{"formula": "Pb8BeMn8O11(BO3)7", "sg": "P1", "xc": "r2SCAN+U", "density [g/cm³]": 6.45, "energy above competing phases [meV/atom]": 12}
{"formula": "Ag2Ba9As2S7", "sg": "R3m", "xc": "DFT (PBE)", "energy of formation [eV/atom]": -1.73}
{"formula": "GdCoSi3", "sg": "Pm-3m", "xc": "DFT (r2SCAN)", "density [g/cm³]": 5.74, "energy above competing phases [meV/atom]": 681, "cohesive energy [eV/atom]": 4.48, "states at Fermi level [per eV per atom]": 0.72}
{"formula": "MnCu3Ge2", "sg": "P-3m1", "xc": "r2SCAN+rVV10", "volume [Å³/atom]": 13.4}
{"formula": "In2WO6", "sg": "P42/mnm", "xc": "DFT (r2SCAN)", "net moment [μB/atom]": 0.00}
{"formula": "Na2Ti2TeO8", "sg": "C2/m", "xc": "r2SCAN+rVV10", "shear modulus [GPa]": 30, "Young's modulus [GPa]": 80}
{"formula": "Co2GaAl4", "sg": "Amm2", "xc": "DFT (r2SCAN)", "calculated band gap [eV]": 0.00}
{"formula": "RbK2Mg2F7", "sg": "I4/mmm", "xc": "diffusion Monte Carlo on cohesion (with LDA's fixed nodes, against r2SCAN)", "correction by diffusion Monte Carlo to the cohesive energy [eV per atom]": 0.01}